Computed values

Calculations on an O atom (bonded to 1 In, 1 Ga and 1 Zn; 3.83 Å from the defect) at an O vacancy holding two H (charge +2; as one H on metal and a hydroxyl; the missing O was bonded to 2 In and 2 Zn; nearest metals In at 2.0 Å, In at 2.2 Å, Zn at 2.2 Å, Zn at 2.3 Å and Ga at 3.4 Å) in low-density a-InGaZnO$_4$ model with ρ = 5.24 g·cm⁻³ with LAK on r2SCAN geometries (remark: such values missed their lab check; a learned potential made the glass) yield a quadrupole coupling C_Q of ¹⁷O of 5.70 MHz.

Calculations on an O atom (bonded to 2 Ga and 1 Zn; 2.99 Å from the defect) at an O vacancy holding one H (charge +1; as H on metal; the missing O was bonded to 2 Ga and 1 Zn; nearest metals Ga at 1.8 Å, Ga at 2.1 Å, Ga at 3.2 Å, Zn at 3.4 Å and Zn at 3.4 Å) in amorphous multicomponent oxide with In, Ga and Zn cations in a mole ratio of 1:1:2 with r²SCAN (remark: such values missed their lab check; a learned potential made the glass; includes a lasting rearrangement of the glass) yield a quadrupole coupling C_Q of ¹⁷O of 5.00 MHz and a field-gradient asymmetry η of 0.69.

With HSE06 on r2SCAN geometries, we obtain for an O atom (bonded to 3 In and 1 Ga; 3.90 Å from the defect) at an O vacancy holding one H (charge +1; as H on metal; the missing O was bonded to 2 In and 2 Zn; nearest metals Zn at 2.2 Å, In at 2.2 Å, Zn at 2.6 Å, Zn at 2.6 Å and In at 2.7 Å) in amorphous multicomponent oxide with In, Ga and Zn cations in a mole ratio of 5:1:6 (remark: such values missed their lab check; a learned potential made the glass) a quadrupole coupling C_Q of ¹⁷O of 2.15 MHz.

With r²SCAN, we obtain for an O atom (neighbours Ga at 1.82 Å (which has 4 O), Ga at 1.92 Å (4 O), Zn at 2.08 Å (4 O), Zn at 2.30 Å (3 O); 2.85 Å from the defect) at interstitial H (charge -1; as H on metal; nearest metals Zn at 1.6 Å, Zn at 2.7 Å, Zn at 2.8 Å, Zn at 3.0 Å and Zn at 3.2 Å) in amorphous Ga-Zn oxide (Ga:Zn = 1:5) (remark: such values missed their lab check; a learned potential made the glass; usually not the lowest form at this charge; includes a lasting rearrangement of the glass) a quadrupole coupling C_Q of ¹⁷O of 1.54 MHz and a field-gradient asymmetry η of 0.37.

With r²SCAN, we obtain for an O atom (bonded to 1 In and 3 Zn; 3.31 Å from the defect) at an O vacancy (charge +2; the missing O was bonded to 3 In; nearest metals In at 2.2 Å, In at 2.9 Å, In at 3.0 Å, Zn at 3.1 Å and Ga at 3.6 Å) in amorphous multicomponent oxide with In, Ga and Zn cations in a mole ratio of 2:1:2 (remark: such values missed their lab check; a learned potential made the glass) a quadrupole coupling C_Q of ¹⁷O of -4.34 MHz and a field-gradient asymmetry η of 0.23.

With r2SCAN with semicore states, we obtain for an O atom (bonded to 4 In at 2.11 to 2.32 Å) in amorphous InGaO_x (In/Ga = 3/1) (defect-free, quenched sample 4) (remark: such values missed their lab check; a learned potential made the glass) a quadrupole coupling C_Q of ¹⁷O of -1.50 MHz.

With r2SCAN with semicore states, we obtain for an O atom (bonded to 3 Ga at 1.83 to 2.01 Å) in amorphous In-Ga-Zn oxide (In:Ga:Zn = 1:4:1) (defect-free, quenched sample 2) (remark: such values missed their lab check; a learned potential made the glass) a quadrupole coupling C_Q of ¹⁷O of 4.72 MHz.

Calculations on an O atom (bonded to 2 Ga and 2 Zn; 2.83 Å from the defect) at interstitial H (charge -1; as H on metal; nearest metals Ga at 1.6 Å, Zn at 1.9 Å, Ga at 2.5 Å, Zn at 3.2 Å and Zn at 3.5 Å) in amorphous In-Ga-Zn oxide (In:Ga:Zn = 1:3:6) with LAK on r2SCAN geometries (remark: such values missed their lab check; a learned potential made the glass; usually not the lowest form at this charge; the sign means little, as η is near 1) yield a quadrupole coupling C_Q of ¹⁷O of 2.54 MHz.

Calculations on an O atom (bonded to 3 In and 1 Ga at 1.81 to 2.29 Å) in amorphous In-Ga-Zn oxide (In:Ga:Zn = 3:1:1) (defect-free, quenched sample 2) with r²SCAN (remark: such values missed their lab check; a learned potential made the glass) yield a quadrupole coupling C_Q of ¹⁷O of -3.19 MHz and a field-gradient asymmetry η of 0.24.

With LAK on r2SCAN geometries, we obtain for an O atom (bonded to 1 In and 3 Zn; 3.00 Å from the defect) at an O vacancy holding one H (charge +1; as H on metal; the missing O was bonded to 4 Zn; nearest metals Zn at 1.9 Å, Zn at 2.1 Å, Zn at 2.4 Å, Zn at 2.8 Å and Zn at 2.9 Å) in amorphous multicomponent oxide with In, Ga and Zn cations in a mole ratio of 1:1:4 (remark: such values missed their lab check; a learned potential made the glass) a quadrupole coupling C_Q of ¹⁷O of -3.12 MHz.

With r²SCAN, we obtain for an O atom (bonded to 5 In; 2.99 Å from the defect) at interstitial H (charge +1; as a hydroxyl; nearest metals In at 2.4 Å, In at 2.6 Å, In at 2.7 Å, In at 2.7 Å and Ga at 2.9 Å) in amorphous In-Ga oxide (In:Ga = 2:1) (remark: such values missed their lab check; a learned potential made the glass) a quadrupole coupling C_Q of ¹⁷O of -2.15 MHz and a field-gradient asymmetry η of 0.45.

With r²SCAN, we obtain for an O atom (neighbours In at 2.08 Å (which has 6 O), In at 2.10 Å (5 O), In at 2.23 Å (3 O); 2.43 Å from the defect) at an O vacancy holding one H (charge -1; as H on metal; the missing O was bonded to 3 In; nearest metals In at 1.5 Å, In at 2.1 Å, In at 2.4 Å, Zn at 2.4 Å and In at 3.6 Å) in amorphous InZnO_x (In/Zn = 2/1) (remark: such values missed their lab check; a learned potential made the glass; it may ionize in a larger cell; metals trap two of the electrons, and in HSE06 such forms are almost never as stable as charge +1; includes a lasting rearrangement of the glass) a quadrupole coupling C_Q of ¹⁷O of 5.22 MHz and a field-gradient asymmetry η of 0.29.

Calculations on an O atom (bonded to 2 In and 1 Zn at 1.88 to 2.10 Å) in amorphous multicomponent oxide with In, Ga and Zn cations in a mole ratio of 3:1:2 (defect-free, quenched sample 2) with r²SCAN (remark: such values missed their lab check; a learned potential made the glass) yield a quadrupole coupling C_Q of ¹⁷O of 4.95 MHz and a field-gradient asymmetry η of 0.56.

With LAK on r2SCAN geometries, we obtain for an O atom (bonded to 3 Ga; 3.13 Å from the defect) at an O vacancy (charge 0; the missing O was bonded to 3 Ga; nearest metals Ga at 1.5 Å, Ga at 1.6 Å, Ga at 2.5 Å, Ga at 3.3 Å and Ga at 3.3 Å) in amorphous form of Ga$_2$O$_3$ (remark: such values missed their lab check; a learned potential made the glass) a quadrupole coupling C_Q of ¹⁷O of 4.61 MHz.

Calculations on an O atom (bonded to 2 Ga and 1 Zn at 1.86 to 1.93 Å) in amorphous GaZnO_x (Ga/Zn = 1/1) (defect-free, quenched sample 1) with r2SCAN with semicore states (remark: such values missed their lab check; a learned potential made the glass) yield a quadrupole coupling C_Q of ¹⁷O of 3.99 MHz.

Calculations on an O atom (bonded to 1 In and 3 Zn; 3.01 Å from the defect) at an O vacancy (charge 0; the missing O was bonded to 4 In; nearest metals In at 1.7 Å, In at 1.8 Å, In at 2.5 Å, Zn at 2.9 Å and In at 2.9 Å) in amorphous In-Zn oxide (In:Zn = 1:2) with r²SCAN (remark: such values missed their lab check; a learned potential made the glass; includes a lasting rearrangement of the glass) yield a quadrupole coupling C_Q of ¹⁷O of -2.80 MHz and a field-gradient asymmetry η of 0.64.

Calculations on an O atom (bonded to 1 In, 1 Ga and 1 Zn at 1.79 to 2.05 Å) in amorphous In-Ga-Zn oxide (In:Ga:Zn = 2:1:1) (defect-free, quenched sample 2) with HSE06 on r2SCAN geometries (remark: such values missed their lab check; a learned potential made the glass) yield a quadrupole coupling C_Q of ¹⁷O of 5.68 MHz.

Calculations on an O atom (bonded to 2 In and 2 Zn; 3.11 Å from the defect) at an O vacancy holding one H (charge +1; as H on metal; the missing O was bonded to 3 In and 1 Zn; nearest metals Zn at 1.9 Å, In at 2.2 Å, In at 2.6 Å, In at 2.7 Å and Zn at 2.7 Å) in amorphous InZnO_x (In/Zn = 1/1) with HSE06 on r2SCAN geometries (remark: such values missed their lab check; a learned potential made the glass) yield a quadrupole coupling C_Q of ¹⁷O of -1.96 MHz.

With r2SCAN with semicore states, we obtain for an O atom (bonded to 4 Zn at 1.91 to 1.98 Å) in amorphous InZnO_x (In/Zn = 1/5) (defect-free, quenched sample 2) (remark: such values missed their lab check; a learned potential made the glass; the sign means little, as η is near 1) a quadrupole coupling C_Q of ¹⁷O of -1.80 MHz.

Calculations on an O atom (bonded to 4 Zn; 2.98 Å from the defect) at an O vacancy (charge 0; the missing O was bonded to 1 Ga and 3 Zn; nearest metals Zn at 1.5 Å, Ga at 1.7 Å, Zn at 2.0 Å, Zn at 3.1 Å and Zn at 3.2 Å) in amorphous GaZnO_x (Ga/Zn = 1/2) with LAK on r2SCAN geometries (remark: such values missed their lab check; a learned potential made the glass) yield a quadrupole coupling C_Q of ¹⁷O of 2.35 MHz.

With LAK on r2SCAN geometries, we obtain for an O atom (bonded to 1 In and 2 Ga; 3.72 Å from the defect) at an O vacancy (charge +2; the missing O was bonded to 2 In and 1 Ga; nearest metals In at 2.1 Å, Ga at 2.5 Å, In at 2.6 Å, In at 3.2 Å and In at 3.3 Å) in amorphous InGaO_x (In/Ga = 1/1) (remark: such values missed their lab check; a learned potential made the glass; includes a lasting rearrangement of the glass) a quadrupole coupling C_Q of ¹⁷O of 4.92 MHz.

With r2SCAN with semicore states, we obtain for an O atom (bonded to 2 In and 2 Zn at 1.96 to 2.20 Å) in amorphous multicomponent oxide with In, Ga and Zn cations in a mole ratio of 2:2:1 (defect-free, quenched sample 6) (remark: such values missed their lab check; a learned potential made the glass) a quadrupole coupling C_Q of ¹⁷O of 2.00 MHz.

With r²SCAN, we obtain for an O atom (bonded to 1 In and 3 Zn; 2.82 Å from the defect) at interstitial H (charge +1; as a hydroxyl; nearest metals Zn at 2.3 Å, Zn at 2.3 Å, Zn at 2.5 Å, Zn at 2.5 Å and In at 2.6 Å) in amorphous InZnO_x (In/Zn = 1/3) (remark: such values missed their lab check; a learned potential made the glass) a quadrupole coupling C_Q of ¹⁷O of -1.28 MHz and a field-gradient asymmetry η of 0.88.

Calculations on an O atom (bonded to 3 In and 1 Zn at 1.92 to 2.20 Å) in amorphous multicomponent oxide with In, Ga and Zn cations in a mole ratio of 10:1:1 (defect-free, quenched sample 4) with r²SCAN (remark: such values missed their lab check; a learned potential made the glass) yield a quadrupole coupling C_Q of ¹⁷O of -2.23 MHz and a field-gradient asymmetry η of 0.73.

With r²SCAN, we obtain for an O atom (bonded to 1 In and 2 Ga; 2.74 Å from the defect) at an O vacancy (charge +2; the missing O was bonded to 2 Ga and 1 Zn; nearest metals Zn at 2.1 Å, Ga at 2.7 Å, Ga at 2.9 Å, Ga at 3.3 Å and Ga at 3.3 Å) in amorphous multicomponent oxide with In, Ga and Zn cations in a mole ratio of 1:2:1 (remark: such values missed their lab check; a learned potential made the glass; includes a lasting rearrangement of the glass) a quadrupole coupling C_Q of ¹⁷O of 4.93 MHz and a field-gradient asymmetry η of 0.33.

Calculations on an O atom (bonded to 2 In, 1 Ga and 1 Zn; 3.22 Å from the defect) at interstitial H (charge -1; as H on metal; nearest metals Zn at 1.7 Å, In at 2.0 Å, In at 3.0 Å, Zn at 3.1 Å and In at 3.5 Å) in amorphous multicomponent oxide with In, Ga and Zn cations in a mole ratio of 5:1:3 with r²SCAN (remark: such values missed their lab check; a learned potential made the glass; usually not the lowest form at this charge) yield a quadrupole coupling C_Q of ¹⁷O of 2.03 MHz and a field-gradient asymmetry η of 0.66.

Calculations on an O atom (bonded to 3 In and 1 Zn; 3.05 Å from the defect) at interstitial H (charge +1; as a hydroxyl; nearest metals Zn at 2.3 Å, In at 2.6 Å, In at 2.6 Å, Zn at 2.6 Å and In at 3.0 Å) in amorphous multicomponent oxide with In, Ga and Zn cations in a mole ratio of 4:2:3 with LAK on r2SCAN geometries (remark: such values missed their lab check; a learned potential made the glass; the structure isn't a minimum in HSE06; includes a lasting rearrangement of the glass) yield a quadrupole coupling C_Q of ¹⁷O of 3.35 MHz.

Calculations on an O atom (bonded to 2 In, 1 Ga and 1 Zn; 3.62 Å from the defect) at an O vacancy holding two H (charge 0; as two H on metals; the missing O was bonded to 2 In, 1 Ga and 1 Zn; nearest metals In at 1.8 Å, Ga at 2.1 Å, Zn at 2.4 Å, In at 2.4 Å and In at 3.4 Å) in amorphous In-Ga-Zn oxide (In:Ga:Zn = 2:3:1) with LAK on r2SCAN geometries (remark: such values missed their lab check; a learned potential made the glass) yield a quadrupole coupling C_Q of ¹⁷O of 2.84 MHz.

With r²SCAN, we obtain for an O atom (bonded to 3 In; to 4 In without the defect; 3.26 Å from the defect) at an O vacancy holding one H (charge -1; as H on metal; the missing O was bonded to 3 In; nearest metals In at 1.9 Å, In at 2.0 Å, In at 2.4 Å, In at 2.7 Å and Zn at 4.0 Å) in amorphous InZnO_x (In/Zn = 5/1) (remark: such values missed their lab check; a learned potential made the glass; the structure isn't a minimum in HSE06; it may ionize in a larger cell; metals trap two of the electrons, and in HSE06 such forms are almost never as stable as charge +1; the sign means little, as η is near 1) a quadrupole coupling C_Q of ¹⁷O of -4.70 MHz and a field-gradient asymmetry η of 0.91.